Simulation summary

La2Ni2GeAs (P-6m2)
functional: SevenNet-l3i5 (machine-learned potential)
shear modulus (Hill average): 27.77 GPa
Young's modulus (Hill average): 75.85 GPa
elastic constant C11: 144.7 GPa
elastic constant C12: 99.50 GPa
elastic constant C13: 71.01 GPa
elastic constant C33: 103.8 GPa